DFT results

Within HSE06, a Ge dangling bond (backed by three Ge) near the interface of GeO2 on Ge(001) (model 2) (2.3 Å into the Ge from interface 1) (remark: one site in one model; one charge is only metastable; this method failed its lab check on Si and SiC) is found to have a defect level (0/-1) above EV of a-GeO2 of 3.22 eV and a CTL (0/-1) depth below the a-GeO2 CBM of 1.97 eV.